DFT results

We ran PBEsol+SOC on AlNi6Cr (P4/mmm) (using the CrNi6Sn cell parameters) (remark: doubtful: a control may not isolate what it is meant to, or may not be quite as described) and found that its maximum site-projected spin moment is 1.632 μB.

When RbCrSe2 (R-3m) (spins parallel) is calculated with SCAN0, the maximum site-projected spin moment is 3.232 μB.

When MnRaSeO6 (P312) (under an applied pressure of 6 GPa) is calculated with DFT-HSE06, the maximum site-projected spin moment is 2.895 μB.

We ran r²SCAN+rVV10 on MnAsS4 (C2/m) (parallel magnetic moments) and found that its maximum site-projected spin moment is 2.847 μB.